DFT results

According to PBE, a sheet of PdPt2SeS5 (remark: doubtful: it includes the strain energy of another functional's geometry) has an alloy formation energy referenced to the corresponding Pt3SeS5 and Pd3SeS5 sheets of 0.003 meV atom⁻¹.
At the PBE level, a sheet of Pd2PtSeS5 (remark: doubtful: it includes the strain energy of another functional's geometry) shows an alloy formation energy referenced to the corresponding Pt3SeS5 and Pd3SeS5 sheets of -0.206 meV atom⁻¹.